DFT results

## H|Si1Ge1|H with 19×10¹² holes per cm²
Quantum ESPRESSO (PBE, charged gate) results
Stark shift of the gap: -34 meV
gate voltage: -1.48 V
capacitance-equivalent thickness: 1.77 nm